formula & case & functional & remark & result \\
\hline
amorphous Ga-Zn oxide (Ga:Zn = 1:2) & Ga atom (bonded to 5 O; 3.76 Å from the defect) at an O vacancy (charge +2; the missing O was bonded to 4 Zn; nearest metals Zn at 1.9 Å, Zn at 2.1 Å, Zn at 2.4 Å, Zn at 3.0 Å and Zn at 3.3 Å) & HSE06 on r2SCAN geometries & such values missed their lab check; a learned potential made the glass & ⁷¹Ga NMR quadrupolar coupling parameter C_Q 21.5 MHz \\
a-Ga-Zn-O (cation ratio Ga:Zn = 5:1) & Ga atom (bonded to 4 O; to 5 O without the defect; 1.98 Å from the defect) at an O vacancy (charge +2; the missing O was bonded to 4 Ga; nearest metals Ga at 2.0 Å, Ga at 2.1 Å, Ga at 2.3 Å, Ga at 2.4 Å and Ga at 3.6 Å) & LAK on r2SCAN geometries & such values missed their lab check; a learned potential made the glass & ⁷¹Ga NMR quadrupolar coupling parameter C_Q -17.7 MHz \\
a-In-Ga-O (cation ratio In:Ga = 1:2) & Ga atom (bonded to 4 O; 3.80 Å from the defect) at interstitial H (charge +1; as a hydroxyl; nearest metals Ga at 2.4 Å, In at 2.8 Å, Ga at 2.8 Å, In at 3.0 Å and Ga at 3.1 Å) & LAK on r2SCAN geometries & such values missed their lab check; a learned potential made the glass & ⁷¹Ga NMR quadrupolar coupling parameter C_Q 22.2 MHz \\
low-density a-InGaZnO4 (ρ = 5.24 g/cm³) & Ga atom (bonded to 4 O; 3.33 Å from the defect) at an O vacancy holding one H (charge -1; as H on metal; the missing O was bonded to 2 In and 1 Zn; nearest metals In at 1.5 Å, In at 1.8 Å, Zn at 2.1 Å, Ga at 3.3 Å and Zn at 3.5 Å) & HSE06 on r2SCAN geometries & such values missed their lab check; a learned potential made the glass; it may ionize in a larger cell; metals trap two of the electrons, and in HSE06 such forms are almost never as stable as charge +1 & ⁷¹Ga NMR quadrupolar coupling parameter C_Q 26.7 MHz \\
amorphous In-Ga oxide (In:Ga = 1:5) & Ga atom (bonded to 4 O; 3.60 Å from the defect) at interstitial H (charge -1; as H on metal; nearest metals Ga at 1.5 Å, In at 2.3 Å, Ga at 2.3 Å, Ga at 3.5 Å and Ga at 3.5 Å) & LAK on r2SCAN geometries & such values missed their lab check; a learned potential made the glass; usually not the lowest form at this charge; includes a lasting rearrangement of the glass & ⁷¹Ga NMR quadrupolar coupling parameter C_Q 26.4 MHz \\
amorphous Ga-Zn oxide (Ga:Zn = 2:1) & Ga atom (bonded to 4 O; 3.89 Å from the defect) at interstitial H (charge -1; as H on metal; nearest metals Ga at 1.6 Å, Zn at 2.1 Å, Ga at 2.3 Å, Ga at 2.9 Å and Ga at 3.1 Å) & HSE06 on r2SCAN geometries & such values missed their lab check; a learned potential made the glass; usually not the lowest form at this charge; includes a lasting rearrangement of the glass & ⁷¹Ga NMR quadrupolar coupling parameter C_Q 9.7 MHz \\
a-Ga-Zn-O (cation ratio Ga:Zn = 1:5) & Ga atom (bonded to 4 O at 1.82 to 1.89 Å), defect-free, quenched sample 4 & HSE06 on r2SCAN geometries & such values missed their lab check; a learned potential made the glass & ⁷¹Ga NMR quadrupolar coupling parameter C_Q 18.9 MHz \\
Ga2O3 with an amorphous structure & Ga atom (bonded to 4 O; 2.62 Å from the defect) at an O vacancy holding one H (charge +1; as H on metal; the missing O was bonded to 3 Ga; nearest metals Ga at 1.9 Å, Ga at 2.2 Å, Ga at 2.6 Å, Ga at 2.7 Å and Ga at 2.9 Å) & DFT (r2SCAN) & such values missed their lab check; a learned potential made the glass & ⁷¹Ga NMR quadrupolar coupling parameter C_Q 27.8 MHz; EFG asymmetry parameter η 0.70 \\